PBEsol ΔSCF on r²SCAN+rVV10 geometries gives an N atom (bonded to 2 C and Si, and to Ru of the surface) of intact adsorbed SiMe3(NEt2) on Ru(0001) (clean surface) (surface coverage 0.99 nm⁻²) (remark: not checked against measurements) a core-level N 1s binding-energy shift (relative to N bonded to 2 C and Si in gaseous SiMe3(NEt2), after adding the adsorbate-free surface's work function) of 0.77 eV.
DD-PBE0 on r²SCAN geometries gives an extra Li atom in organosilicate glass (SiCOH) with CH2 as a quarter of its bridges (Fermi level at mid-gap) (remark: not checked against measurements; the glass is a bond-switching model) a q of the most stable charge state of 1 e.
LDA on r²SCAN+rVV10 geometries gives a free-standing (110) film of 6 cation layers cut from tetragonal (P42/nmc) ZrO2 (indexed on a 3.6 × 3.6 × 5.2 Å cell, with 1 × (3 O replaced by 2 N) on each face per 26 Å² cell) (remark: not checked against measurements) a relative energy of the parent bulk polymorph, referenced to bulk monoclinic P21/c of 54.7 meV per cation.
scalar-relativistic ωB97M-V gives a free pair of neutral chromium and lanthanum atoms (lowest-energy state found, with respect to the isolated atoms) (remark: not checked against measurements) a pair interaction energy at an interatomic distance of 0.7 Å of 636.1 eV, a pair interaction energy at an interatomic distance of 0.8 Å of 390.4 eV, a pair interaction energy at an interatomic distance of 0.9 Å of 237.5 eV, a pair interaction energy at an interatomic distance of 1 Å of 144.3 eV, a pair interaction energy at an interatomic distance of 1.1 Å of 89.69 eV and a pair interaction energy at an interatomic distance of 1.2 Å of 56.42 eV.